Calculated properties

amorphous SiO2 with a surface OH density of 4.1 nm⁻², Si atom (in SiH3; bonded to 3 H, and to O of the surface) of the adsorbed product of the step O-H* + Si2H6 → O-SiH3* + SiH4, at a coverage of 0.69/nm²
functional: r2SCAN on r2SCAN+rVV10 geometries
remark: one small patch, and a learned potential made the glass; the surface is metastable, as it has a lower form; the product may have lower forms
Q_Bader of Si (ground state): 2.79 e
atoms-in-molecules (AIM) charge on Si with the core vacancy present and its charge counted: 2.15 e
Bader electron gain ΔN of the adsorbate in response to core ionization (overestimates the transferred charge): 0.23